DFT results

r2SCAN+rVV10 run on non-crystalline InGaZnO4 carrying 6.9 OH per nm² of surface, surface Ga atom (bonded to 3 O, and to N of the adsorbate; 1.1 Å below the adsorbate-free surface's top heavy atom) beside intact adsorbed SiH2(NEt2)2, 0.43 nm⁻² coverage (remark: one small patch, and a learned potential made the glass; the surface is metastable, as it has a lower form; at best metastable, as a reacted form is lower; a bond of the surface opens) finished: length of the shortest gallium–oxygen bond = 1.83 Å, d_max(Ga–O) = 1.89 Å, Ga–N bond length to the adsorbate = 1.99 Å